1. elpasolite Rb2NaYF6 (Fm-3m), Sc substituting for Y, 1 in 4: r2SCAN ΔE_sub 0.11 eV
2. ordered Cd0.75Zn0.25S0.5Se0.5 (P3m1, No. 156), Ag at the Zn position (Ag_Zn), 1 in 4: r2SCAN ΔE_sub 1.97 eV
3. NbSnS2Se2 (P2/m), P substituting for S, 1 in 8: r²SCAN+rVV10 (remark: doubtful: it includes the strain energy of another functional's geometry) ΔE_sub 1.69 eV
4. CuPt-ordered In0.5Ga0.5As (R3m, No. 160), Pb at the In position (Pb_In), 1 in 7: PBE (remark: doubtful: it includes the strain energy of another functional's geometry) ΔE_sub 0.90 eV
5. Ga2Al2N2AsP (P2, No. 3), C at the P position (C_P), 1 in 4: PET-OMAD-S (machine-learned potential) ΔE_sub 1.45 eV
6. MgHgSe2 (P-4m2), S substituting for Se, 1 in 16: PBE+D3(BJ) ΔE_sub -0.34 eV
7. Hf3SnO8 (Immm), Bi substituting for Hf (site 1 of 2), 1 in 6: LDA (remark: doubtful: it includes the strain energy of another functional's geometry) ΔE_sub 8.29 eV
8. CaNiZnP2 (I-4m2, No. 119), Fe at the Ni position (Fe_Ni), 1 in 5: r2SCAN (remark: doubtful: it includes the strain energy of another functional's geometry) ΔE_sub 0.48 eV
9. Zn3InGaO6 (R3m, No. 160), Ge at the In position (Ge_In), 1 in 4: vdW-DF-cx (remark: doubtful: it includes the strain energy of another functional's geometry) ΔE_sub 1.13 eV
10. TiSi2TaC4 (P3m1, No. 156), Pb at the Ti position (Pb_Ti), 1 in 4: PBEsol (remark: doubtful: it includes the strain energy of another functional's geometry) ΔE_sub 4.78 eV
11. R8 Ge, B at a substitutional site (B_Ge) (site 2 of 2), 1 in 32: PBEsol ΔE_sub 1.10 eV
12. MgSe2O5 (Pbcn), In substituting for Se, 1 in 8: r2SCAN (remark: doubtful: it includes the strain energy of another functional's geometry) ΔE_sub 0.19 eV